RbK₃N₄F₂ [Cm, monoclinic] | PBEsol (remark: without LO-TO splitting) | highest-frequency Γ mode without LO–TO splitting: 1904 cm^-1
KInC₂O₆ [R3̄, rhombohedral] | r2SCAN+D3(BJ)-ATM (remark: without LO-TO splitting) | highest-frequency Γ mode without LO–TO splitting: 1418 cm^-1
HfTiB₄ [P6/mmm, hexagonal] | PET-OMAD-S (machine-learned potential) (remark: without LO-TO splitting) | highest-frequency Γ mode without LO–TO splitting: 819 cm^-1
Ni₃S [Cmcm, orthorhombic] | PET-OMat-S (machine-learned potential) (remark: without LO-TO splitting) | highest-frequency Γ mode without LO–TO splitting: 423 cm^-1
Ba2SnF6 [Immm] | SevenNet-0 (machine-learned potential) (remark: without LO-TO splitting) | highest-frequency Γ mode without LO–TO splitting: 286 cm^-1
InGa₄P₅ [R3m, rhombohedral] | PET-OMat-S (machine-learned potential) (remark: without LO-TO splitting) | highest-frequency Γ mode without LO–TO splitting: 372 cm^-1
Cd4SnTe5 [Imm2] | MACE-MPA-0+D3(BJ) (machine-learned potential) (remark: doubtful: it relaxed to a cell whose proportions differ from the given one's by over 8%; without LO-TO splitting) | highest-frequency Γ mode without LO–TO splitting: 157 cm^-1
InGa₄Sb₅ [Imm2, orthorhombic] | PET-OMat-S (machine-learned potential) (remark: without LO-TO splitting) | highest-frequency Γ mode without LO–TO splitting: 206 cm^-1